| Crystal | Symmetry | System | observed | Functional | Remark | E_surf [J/m^2] |
|---|---|---|---|---|---|---|
| Fe4CoGa2 | R-3m | (01-18) surface | - | r²SCAN | - | 1.86 |
| ZnCaSi (10-12) | P6_3/mmc | - | - | r²SCAN | - | 1.05 |
| MgSc2O (10-14) | R-3m | - | - | r²SCAN | - | 1.03 |
| Al16Ga16SbAs31 (112) | Fmm2 | - | - | r²SCAN | - | 0.78 |
| RuMnBa2O6 (11-2) | C2/m | - | - | r²SCAN | - | 0.95 |
| fcc palladium (331) | - | - | Pd (fcc, Fm-3m): mean surface energy = 2.1 J/m² | r²SCAN | - | 1.77 |
| Sn3Zr5C (0001) | P6_3/mcm | - | - | PBEsol | - | 1.82 |
| GaCuZr (11-24) | P6_3/mmc | - | - | r²SCAN | - | 1.72 |
| CdBe4Pt5 (103) | P4/mmm | - | - | LDA | - | 2.13 |
| Sn2Zn2As3P (110) | C2 | - | - | r²SCAN | may be polar | 0.82 |
| Y2Pt3In5 | Cmc21 | (100) surface | - | r²SCAN | - | 1.17 |
| chalcopyrite magnesium germanium phosphide (110) | - | - | - | r²SCAN | - | 0.82 |
| BiLaSrBaO6 (001) | P-1 | - | - | r²SCAN | - | 0.90 |
| Nb2NiP | P21/m | (11-2) surface, no spin | - | r²SCAN | - | 2.12 |
| IrNiSi (210) | Pnma | treated as non-magnetic | - | r²SCAN | - | 1.85 |
| Chevrel-phase Mo3S4 (11-20) | - | - | - | r²SCAN | - | 0.55 |